Relaxed structures from a DFT study of Mn on B's site at the B core of the 30° Shockley partial in BP (F-43m)

They can include metastable forms and reference structures, such as a clean host or a free molecule. Learned potentials proposed many of the starting structures, and made any amorphous part.

The defect in the dipole's cell (B287MnP288, charge +2, net moment 4 μB), relaxed in r2SCAN:
576
Lattice="17.1489 -15.7539 0.7958 16.2748 15.7539 -0.6512 0 0 12.8304" pbc="T T T"
P 9.999 7.543 -0.256
B 11.863 8.211 -0.18
B 22.994 8.182 -0.184
P 11.873 10.203 -0.18
P 13.766 4.913 -0.105
P 19.333 4.909 -0.069
B 15.62 5.563 -0.08
B 21.172 5.568 -0.105
P 15.602 7.53 -0.102
P 21.153 7.523 -0.125
B 17.457 8.177 -0.092
P 17.462 10.142 -0.079
B 13.754 10.825 -0.107
B 19.314 10.789 -0.09
P 13.798 12.796 -0.056
P 17.542 2.289 0
B 13.815 2.946 -0.044
B 19.378 2.947 -0.017
P 19.34 12.753 -0.044
B 15.68 13.44 -0.015
P 10.334 -0.367 0.15
P 15.791 -0.332 0.095
P 21.337 -0.323 0.107
B 12.126 0.315 0.081
B 17.623 0.324 0.081
B 23.157 0.354 0.089
B 10.365 -2.344 0.247
B 21.454 -2.288 0.234
P 23.409 -5.553 0.365
B 8.576 -5.029 0.385
B 25.278 -4.867 0.449
P 8.578 -3.116 0.377
P 25.266 -2.864 0.41
P 6.718 -5.633 0.473
B 4.904 -2.349 0.57
B 27.163 -2.191 0.673
P 4.961 -0.354 0.698
B 3.181 0.334 0.776
P 32.968 -0.328 0.902
B 31.151 0.353 0.929
P 3.369 2.311 0.955
B 5.267 2.951 1.03
P 5.306 4.922 1.102
P 27.169 -0.225 1.225
B 27.584 3.051 1.276
P 27.613 4.989 1.287
B 7.187 5.551 1.256
B 9.065 8.214 1.317
P 9.144 2.24 1.431
P 10.959 4.904 1.42
B 23.924 5.625 1.416
P 12.805 7.545 1.444
P 23.917 7.558 1.405
P 25.751 2.412 1.488
B 11.001 2.931 1.491
P 16.556 4.909 1.536
P 22.098 4.93 1.496
B 12.819 5.569 1.474
B 18.403 5.56 1.532
P 18.383 7.522 1.512
B 14.67 8.189 1.492
B 20.229 8.171 1.489
P 20.228 10.127 1.498
P 14.681 10.159 1.503
B 16.545 10.804 1.53
P 7.674 -0.542 1.598
P 14.761 2.29 1.587
P 20.307 2.297 1.596
B 16.604 2.944 1.59
B 22.13 2.971 1.551
P 16.587 12.77 1.58
B 18.445 13.425 1.582
B 16.837 -12.766 1.745
P 13.025 -0.341 1.719
P 18.559 -0.33 1.699
B 9.384 0.291 1.719
B 14.856 0.325 1.691
B 20.38 0.331 1.686
P 14.986 -13.422 1.759
P 16.875 -10.802 1.81
B 18.733 -10.153 1.826
P 15.017 -5.568 1.841
B 16.862 -4.914 1.831
P 16.816 -2.95 1.787
B 13.111 -2.305 1.796
B 18.657 -2.295 1.789
P 24.012 -0.279 1.752
B 13.188 -10.134 1.866
P 13.19 -8.179 1.883
P 18.745 -8.186 1.853
B 15.035 -7.528 1.851
B 20.606 -7.537 1.893
P 20.594 -5.567 1.879
B 11.318 -4.937 1.894
B 22.453 -4.907 1.937
P 11.286 -2.978 1.854
P 22.414 -2.936 1.88
B 24.262 -2.235 1.938
P 24.35 -8.211 2.029
B 9.495 -7.56 1.983
P 9.488 -5.619 1.984
B 7.647 -2.438 1.968
P 26.224 -5.547 2.086
B 5.797 -4.986 2.1
P 5.809 -3.04 2.127
B 25.664 0.551 2.135
B 28.101 -4.899 2.212
P 28.146 -2.916 2.264
B 6.028 0.294 2.275
B 30.045 -2.296 2.352
P 2.275 -0.342 2.358
B 0.463 0.336 2.395
P 30.225 -0.316 2.506
B 28.448 0.378 2.602
P 6.215 2.258 2.627
P 28.517 2.356 2.798
B 8.131 2.867 2.942
P 8.131 4.869 2.903
B 26.692 5.631 2.91
B 24.829 3.127 3.045
P 24.834 5.026 3.012
B 10.003 5.548 2.989
P 10.001 7.538 2.951
B 11.87 8.194 3.032
B 22.997 8.183 3.033
P 11.886 10.174 3.035
P 11.959 2.278 3.144
P 13.764 4.912 3.102
P 19.335 4.91 3.142
B 15.619 5.563 3.128
B 21.174 5.57 3.108
P 15.602 7.531 3.105
P 21.154 7.526 3.087
B 17.457 8.178 3.116
P 17.464 10.144 3.128
B 13.76 10.813 3.107
B 19.319 10.792 3.117
P 17.545 2.291 3.211
P 23.045 2.335 3.162
B 13.81 2.944 3.166
B 19.38 2.948 3.196
P 13.81 12.781 3.16
P 19.355 12.758 3.162
B 15.682 13.434 3.197
P 17.74 -13.434 3.335
P 15.801 -0.33 3.305
P 21.277 -0.32 3.326
B 12.068 0.315 3.31
B 17.631 0.326 3.294
B 23.054 0.353 3.294
B 14.081 -12.751 3.387
B 19.607 -12.775 3.361
P 14.107 -10.792 3.447
P 19.655 -10.809 3.43
B 15.955 -10.144 3.424
P 15.962 -8.181 3.45
P 17.797 -5.567 3.443
B 14.088 -4.917 3.445
P 14.046 -2.956 3.403
P 19.602 -2.952 3.416
B 15.88 -2.295 3.38
B 21.446 -2.284 3.442
P 10.233 -0.373 3.379
B 21.526 -10.167 3.49
P 21.544 -8.191 3.511
B 12.265 -7.532 3.499
B 17.814 -7.532 3.453
P 12.251 -5.579 3.488
B 19.649 -4.916 3.465
B 10.35 -2.33 3.46
P 10.423 -8.19 3.565
B 23.414 -7.54 3.6
P 23.415 -5.553 3.569
B 8.551 -4.961 3.6
B 25.288 -4.871 3.647
P 8.538 -3 3.594
P 25.296 -2.872 3.604
P 6.714 -5.623 3.688
B 4.937 -2.354 3.776
B 27.231 -2.256 3.871
P 5.08 -0.374 3.882
B 3.25 0.322 3.957
B 25.772 0.542 3.957
P 27.48 -0.286 4.138
P 32.956 -0.333 4.119
B 31.144 0.342 4.149
P 3.381 2.303 4.154
B 5.273 2.941 4.227
P 5.31 4.917 4.304
B 27.615 3.045 4.425
P 25.793 2.398 4.536
P 27.625 4.981 4.475
B 7.189 5.547 4.461
B 9.065 8.208 4.523
P 9.118 2.23 4.648
P 10.954 4.896 4.63
B 23.932 5.606 4.647
P 23.922 7.548 4.629
B 10.988 2.921 4.701
P 16.557 4.91 4.745
P 22.101 4.926 4.713
B 12.817 5.56 4.685
B 18.403 5.56 4.742
P 12.807 7.533 4.655
P 18.381 7.521 4.721
B 14.671 8.182 4.702
B 20.227 8.17 4.699
P 20.224 10.125 4.71
P 14.684 10.151 4.714
B 16.547 10.801 4.739
P 24.166 -0.274 4.819
P 14.763 2.291 4.794
P 20.311 2.295 4.813
B 16.606 2.945 4.8
B 22.136 2.967 4.768
P 16.591 12.767 4.788
B 18.45 13.424 4.787
P 13.041 -0.339 4.91
P 18.558 -0.33 4.925
B 14.865 0.326 4.89
B 20.38 0.33 4.915
P 14.977 -13.428 4.961
B 16.831 -12.767 4.953
P 16.872 -10.803 5.017
B 18.731 -10.152 5.034
P 15.017 -5.567 5.05
B 16.861 -4.914 5.04
P 16.816 -2.95 4.997
B 13.114 -2.304 4.999
B 18.657 -2.295 5
B 9.277 0.279 4.988
B 13.192 -10.132 5.067
P 13.192 -8.179 5.089
P 18.745 -8.184 5.06
B 15.036 -7.527 5.059
B 20.607 -7.535 5.1
P 20.599 -5.563 5.084
B 11.319 -4.938 5.097
B 22.462 -4.902 5.139
P 11.29 -2.979 5.056
P 22.433 -2.927 5.077
B 24.298 -2.233 5.119
P 24.35 -8.215 5.234
B 9.495 -7.56 5.182
P 9.489 -5.62 5.174
P 26.226 -5.556 5.291
B 5.791 -4.989 5.316
B 7.622 -2.432 5.266
B 28.109 -4.929 5.424
P 5.796 -3.047 5.355
P 28.155 -2.96 5.464
P 2.295 -0.343 5.548
B 5.917 0.312 5.547
B 30.047 -2.311 5.565
B 0.474 0.333 5.589
P 7.616 -0.539 5.665
P 30.205 -0.327 5.728
B 28.4 0.375 5.726
P 6.191 2.27 5.849
P 28.498 2.344 5.975
P 8.126 4.871 6.113
B 26.706 5.611 6.108
B 8.121 2.875 6.154
B 24.915 2.945 6.236
P 24.88 4.924 6.217
B 10 5.546 6.198
P 9.999 7.534 6.159
B 11.871 8.184 6.243
B 22.996 8.179 6.243
P 11.887 10.156 6.245
P 11.968 2.279 6.348
P 13.765 4.913 6.313
B 15.62 5.563 6.337
B 21.174 5.566 6.318
P 15.602 7.529 6.315
P 21.154 7.522 6.296
B 17.456 8.177 6.325
P 17.462 10.141 6.338
B 13.76 10.806 6.316
B 19.313 10.789 6.327
P 17.544 2.29 6.421
P 23.09 2.306 6.362
B 13.814 2.947 6.373
B 19.381 2.946 6.406
P 19.335 4.908 6.351
P 13.809 12.774 6.371
P 19.34 12.753 6.373
B 15.684 13.431 6.407
P 17.741 -13.437 6.537
P 15.792 -0.331 6.518
P 21.381 -0.325 6.509
B 12.125 0.315 6.498
B 17.625 0.325 6.509
B 23.233 0.352 6.456
B 14.07 -12.761 6.589
B 19.61 -12.779 6.563
P 19.655 -10.812 6.634
B 15.953 -10.147 6.631
P 17.799 -5.566 6.65
P 14.042 -2.956 6.612
P 19.611 -2.948 6.619
B 15.877 -2.296 6.589
B 21.464 -2.289 6.641
P 10.333 -0.367 6.566
P 14.103 -10.798 6.65
B 21.527 -10.172 6.695
P 15.961 -8.183 6.657
P 21.543 -8.195 6.717
B 12.263 -7.537 6.706
B 17.814 -7.532 6.66
P 12.246 -5.581 6.696
B 14.085 -4.918 6.654
B 19.653 -4.915 6.67
B 10.365 -2.344 6.664
P 10.421 -8.196 6.77
B 23.413 -7.545 6.806
P 23.413 -5.557 6.773
B 8.576 -5.028 6.804
P 8.577 -3.116 6.795
P 25.293 -2.875 6.803
P 6.718 -5.635 6.896
B 25.286 -4.876 6.851
B 4.904 -2.349 6.986
B 27.232 -2.284 7.044
P 4.962 -0.354 7.112
B 3.182 0.333 7.189
P 27.503 -0.315 7.256
P 32.966 -0.336 7.324
B 31.143 0.334 7.359
P 3.367 2.309 7.369
B 5.265 2.95 7.445
P 5.304 4.919 7.517
B 27.625 3.024 7.645
P 27.627 4.966 7.681
B 7.185 5.547 7.67
B 9.061 8.203 7.73
P 9.143 2.24 7.847
P 10.958 4.903 7.837
B 23.948 5.579 7.833
P 23.929 7.531 7.823
P 25.827 2.338 7.875
B 11 2.93 7.907
P 22.112 4.914 7.913
B 12.819 5.566 7.896
B 18.403 5.56 7.95
P 12.806 7.539 7.869
P 18.382 7.522 7.929
B 14.67 8.184 7.912
B 20.229 8.171 7.906
P 20.228 10.127 7.915
P 14.682 10.153 7.925
B 16.545 10.801 7.949
P 7.674 -0.542 8.014
P 14.76 2.29 8.005
P 20.329 2.291 8.013
B 16.604 2.944 8.008
B 22.158 2.953 7.966
P 16.556 4.909 7.954
P 16.59 12.767 8
B 18.447 13.425 7.999
P 13.023 -0.341 8.136
P 18.59 -0.331 8.118
P 24.134 -0.316 8.124
B 9.383 0.292 8.135
B 14.854 0.325 8.109
B 20.435 0.327 8.103
B 25.917 0.391 8.14
P 14.975 -13.434 8.164
B 16.83 -12.772 8.157
P 16.87 -10.806 8.223
B 18.73 -10.156 8.24
B 16.864 -4.914 8.246
P 16.821 -2.949 8.202
B 13.11 -2.306 8.212
B 18.667 -2.295 8.204
B 13.193 -10.14 8.275
P 13.192 -8.184 8.295
P 18.743 -8.188 8.267
B 15.036 -7.529 8.265
B 20.604 -7.541 8.307
P 15.019 -5.568 8.256
P 20.594 -5.571 8.291
B 11.318 -4.94 8.31
B 22.453 -4.917 8.346
P 11.286 -2.98 8.271
P 22.417 -2.947 8.281
B 24.271 -2.276 8.333
P 24.346 -8.218 8.443
B 9.498 -7.568 8.4
P 9.488 -5.624 8.401
B 7.647 -2.438 8.384
P 26.216 -5.564 8.498
B 5.796 -4.984 8.517
P 5.809 -3.039 8.543
B 28.101 -4.938 8.625
P 28.134 -2.977 8.649
B 6.027 0.295 8.69
B 30.037 -2.318 8.776
P 2.28 -0.342 8.772
B 0.47 0.334 8.808
B 28.451 0.369 8.895
P 30.228 -0.34 8.952
P 6.215 2.259 9.042
P 28.525 2.339 9.188
P 8.13 4.87 9.319
B 26.709 5.602 9.316
B 8.131 2.867 9.358
P 24.867 4.955 9.429
B 10.001 5.55 9.406
P 9.998 7.54 9.37
B 23.001 8.175 9.442
B 24.888 3.015 9.469
P 13.763 4.911 9.521
B 15.618 5.563 9.545
B 21.18 5.563 9.519
P 15.602 7.53 9.523
P 21.157 7.521 9.499
B 11.865 8.2 9.457
B 17.457 8.178 9.532
P 17.465 10.144 9.545
P 11.876 10.185 9.459
B 13.756 10.814 9.526
B 19.319 10.793 9.533
P 11.958 2.278 9.56
P 17.55 2.289 9.623
P 23.085 2.309 9.579
B 13.809 2.944 9.582
B 19.388 2.944 9.606
P 19.339 4.907 9.554
P 13.803 12.781 9.579
P 19.356 12.758 9.578
B 15.68 13.435 9.613
P 17.735 -13.436 9.748
P 15.807 -0.331 9.716
P 21.369 -0.325 9.739
B 12.066 0.315 9.726
B 17.642 0.324 9.703
B 23.204 0.346 9.719
B 14.086 -12.76 9.799
B 19.604 -12.776 9.775
P 19.651 -10.812 9.845
B 15.955 -10.147 9.839
P 14.047 -2.958 9.817
P 19.613 -2.949 9.829
B 15.882 -2.297 9.794
P 10.232 -0.374 9.795
P 14.107 -10.798 9.859
B 21.522 -10.172 9.905
P 15.962 -8.183 9.864
P 21.537 -8.199 9.926
B 12.266 -7.54 9.912
B 17.814 -7.532 9.868
P 12.251 -5.584 9.902
P 17.799 -5.567 9.858
B 14.088 -4.92 9.86
B 19.653 -4.916 9.878
B 10.35 -2.33 9.875
B 21.466 -2.29 9.854
P 26.889 -0.319 9.853
P 10.427 -8.208 9.978
B 23.404 -7.554 10.015
P 23.396 -5.575 9.983
B 8.552 -4.963 10.014
P 8.538 -3.002 10.009
P 25.228 -2.938 10.004
P 6.716 -5.628 10.1
B 25.256 -4.91 10.061
B 27.09 -2.273 10.133
B 4.937 -2.351 10.191
P 5.081 -0.372 10.297
B 3.252 0.323 10.371
P 32.971 -0.333 10.531
B 31.166 0.344 10.563
P 3.38 2.304 10.569
B 5.273 2.942 10.643
P 5.309 4.917 10.72
B 27.632 3.019 10.862
P 27.634 4.971 10.894
B 7.189 5.548 10.877
B 9.062 8.215 10.942
P 10.953 4.898 11.046
B 23.94 5.59 11.048
P 23.926 7.538 11.031
P 9.118 2.231 11.063
P 25.805 2.395 11.067
B 10.988 2.922 11.117
P 22.106 4.919 11.121
B 12.816 5.564 11.102
P 12.804 7.539 11.074
P 18.382 7.52 11.134
B 14.669 8.186 11.119
B 20.228 8.169 11.111
P 20.225 10.124 11.123
P 14.682 10.156 11.13
P 14.764 2.29 11.207
P 20.318 2.292 11.221
B 16.606 2.944 11.211
B 22.145 2.959 11.176
P 16.557 4.908 11.158
B 18.404 5.559 11.153
B 16.546 10.803 11.154
P 16.59 12.771 11.203
B 18.451 13.425 11.202
P 13.041 -0.341 11.323
P 18.572 -0.331 11.325
B 14.865 0.325 11.3
B 20.404 0.327 11.313
B 25.928 0.505 11.333
P 14.978 -13.426 11.38
B 16.83 -12.765 11.37
P 16.871 -10.801 11.433
B 18.73 -10.152 11.45
P 16.819 -2.95 11.41
B 13.114 -2.305 11.413
B 18.662 -2.296 11.411
P 24.168 -0.29 11.382
B 9.276 0.28 11.403
B 13.196 -10.137 11.485
P 13.193 -8.181 11.505
P 18.744 -8.185 11.476
B 15.037 -7.529 11.474
B 20.605 -7.537 11.516
P 15.018 -5.568 11.464
P 20.595 -5.566 11.502
B 11.32 -4.941 11.511
B 16.863 -4.914 11.454
P 11.29 -2.981 11.469
P 22.424 -2.935 11.5
B 9.498 -7.569 11.592
P 9.49 -5.626 11.586
B 22.457 -4.909 11.558
B 24.289 -2.254 11.558
P 24.347 -8.213 11.651
P 26.21 -5.544 11.709
B 5.792 -4.989 11.726
B 7.622 -2.432 11.68
B 28.074 -4.86 11.825
P 5.796 -3.046 11.768
P 28.093 -2.828 11.85
B 30.03 -2.274 11.963
P 2.3 -0.341 11.963
Mn 27.914 0.223 12.027
B 0.481 0.337 12.002
B 5.916 0.313 11.963
P 7.615 -0.539 12.08
P 30.216 -0.293 12.119
P 6.192 2.272 12.264
P 28.499 2.418 12.477
P 8.127 4.874 12.529
B 26.702 5.611 12.527
B 8.121 2.877 12.569
P 24.859 4.961 12.645
B 10.001 5.552 12.613
B 24.876 3.012 12.692
P 11.968 2.279 12.762
P 23.067 2.317 12.786
P 17.743 -13.434 12.953
B 14.079 -12.753 13.021
B 19.612 -12.777 12.978
P 19.656 -10.81 13.05
B 15.956 -10.144 13.049
P 14.042 -2.956 13.025
P 19.606 -2.95 13.038
B 15.877 -2.296 13.002
P 14.105 -10.789 13.073
B 21.528 -10.17 13.111
P 15.961 -8.181 13.073
P 21.543 -8.193 13.134
B 12.263 -7.537 13.121
B 17.814 -7.531 13.077
P 12.246 -5.58 13.111
P 17.798 -5.567 13.066
B 14.085 -4.918 13.068
B 19.651 -4.916 13.087
P 10.421 -8.194 13.185
B 23.413 -7.541 13.224
